{"formula": "SrAl9ZrO15(BO3)", "sg": "P6_3", "xc": "r²SCAN", "E_f [eV atom⁻¹]": -3.32}
{"formula": "Cs2RuCl6", "sg": "Fm-3m", "xc": "r2SCAN+rVV10", "E_f [eV atom⁻¹]": -1.62}
{"formula": "YAgIn2", "sg": "P4/mmm", "xc": "r²SCAN", "E_f [eV atom⁻¹]": -0.42}
{"formula": "SnGe3O8", "sg": "P3_221", "xc": "r²SCAN", "E_f [eV atom⁻¹]": -1.69}
{"formula": "CsGaS2-mC16", "xc": "HSE06", "E_f [eV atom⁻¹]": -1.19}
{"formula": "K2AsS3", "sg": "C2/m", "xc": "r²SCAN", "E_f [eV atom⁻¹]": -0.94}
{"formula": "B19 MoRh", "sg": "Pmma", "xc": "r²SCAN", "E_f [eV atom⁻¹]": -0.19}
{"formula": "Ni2CuB", "sg": "Pnma", "xc": "r²SCAN", "E_f [eV atom⁻¹]": -0.16}